tetragonal CaN2SiTi3 [P4/nmm, #129], (001) facet / r2SCAN / surface energy 0.53 J/m²
cubic Mg23Sc4 [F-43m, #216], (111) facet / r2SCAN / surface energy 0.68 J/m²
tetragonal CaN3Zr2 [I4/mmm, #139], (110) facet / PBEsol / surface energy 1.08 J/m²
hexagonal Co3GaTa2 [P63/mmc, #194], (10-10) facet / r2SCAN / surface energy 2.60 J/m²
cubic ordered AuGa0.5Al1.5 [Pn-3m, #224], (111) facet / r2SCAN / surface energy 1.12 J/m²
trigonal Cs2F5GdHNa [P3m1, #156], (11-20) facet / r2SCAN / surface energy 0.36 J/m²
monoclinic lutetium disilicate (Lu2Si2O7) [C2/m, #12], (111) facet / r2SCAN / surface energy 1.39 J/m²
VCrP [Pnma], (210) surface / r2SCAN+rVV10 / surface energy 2.00 J/m²
ZrWCo4 [F-43m], (111) surface / r2SCAN / surface energy 2.60 J/m²
Ga2SiSe [Pna21], (110) surface / r2SCAN / surface energy 0.60 J/m²
rhombohedral CoCrO3 [R3c, #161], (10-14) facet / r2SCAN / surface energy 1.86 J/m²
rhombohedral Ba3O9Sc4 [R-3, #148], (01-15) facet / r2SCAN / surface energy 1.16 J/m²
GeSeCl2 [Pna21], (001) surface / r2SCAN / surface energy 0.03 J/m²
rhombohedral AsCa2I [R-3m, #166], (0001) facet / r2SCAN (remark: may be polar) / surface energy 0.83 J/m²
hexagonal ordered In0.75Ga0.25N [P63mc, #186], (21-30) facet / r2SCAN+rVV10 / surface energy 1.77 J/m²
Cu3Au-type MgPt3, (110) facet / r2SCAN / surface energy 1.81 J/m²
Ag2HgSnSe2S2 [C2], (20-1) surface / r2SCAN+rVV10 (remark: perhaps lowered by a distortion) / surface energy 0.43 J/m²
tetragonal La2Sb [I4/mmm, #139], (103) facet / r2SCAN+rVV10 / surface energy 0.89 J/m²
L12 MnPt3, (221) facet / r2SCAN / surface energy 1.99 J/m²
triclinic HgIn6Te4 [P-1, #2], (010) facet / r2SCAN+rVV10 / surface energy 0.39 J/m²
hexagonal-diamond germanium [P63/mmc, #194], (20-21) facet / r2SCAN / surface energy 1.03 J/m² [experiment: Ge (Fd-3m): surface energy 1.06 J/m² ({111} implied)]
monoclinic AlO3Rb3 [C2/m, #12], (001) facet / r2SCAN / surface energy 0.48 J/m²
BiGaTeO6 [P312], (0001) surface / r2SCAN (remark: may be polar) / surface energy 2.17 J/m²
trigonal molybdenum tetraboride (MoB4) [P-3m1, #164], (01-11) facet / r2SCAN+rVV10 / surface energy 3.26 J/m²
NiPd2Pt2 [P4/mmm], (001) surface / r2SCAN / surface energy 1.75 J/m²
rhombohedral ordered PbHf0.25Ti0.75O3 [R3m, #160], (11-20) facet / r2SCAN / surface energy 1.59 J/m²
monoclinic Hf9N24Ta7 [Pm, #6], (10-2) facet / r2SCAN (remark: perhaps lowered by a distortion) / surface energy 1.73 J/m²
cubic Cs2F6GaNa [Fm-3m, #225], (110) facet / r2SCAN / surface energy 0.42 J/m²
delafossite copper indium oxide [R-3m, #166], (01-12) facet / r2SCAN / surface energy 0.80 J/m²
Li12Mg3Hf2Zr7N18 [C2/m], (001) surface / r2SCAN / surface energy 0.53 J/m²
monoclinic Cu5Nb4O12 [C2/m, #12], (010) facet / r2SCAN / surface energy 0.82 J/m²
tetragonal LuO4U [I41/amd, #141], (213) facet / r2SCAN / surface energy 0.99 J/m²